Task: estimate the DFT-r2SCAN result for rhombohedral InGaN2 in R3m, #160.
Answer: ρ_calc 6.559 g/cm³, mean nearest-neighbour distance 2.010 angstrom, a-axis lattice constant 3.353 angstrom, c 33.17 angstrom and avg. NN distance at the N site (4 neighbors) 2.062 angstrom

Task: estimate the DFT-r2SCAN result for hexagonal Ti6MoAlC4 in P-6m2, #187.
Answer: formation enthalpy -0.79 eV atom⁻¹